Computed values

Formula & Space group & Method & First-shell ⟨d⟩ at the Gd site [angstrom] \\
\hline
Gd2O3 & C2/m & DFT (PBE) & 2.348 \\
Gd2AlGaO6 & Cm & DFT (PBEsol) & 2.260 \\